DFT results

Task: estimate the r2SCAN meta-GGA result for CrPd$_3$Au (C2/c, No. 15) (collinear AFM, moments changing sign from one (001) plane to the next).
Answer: net moment 0.00 μB/atom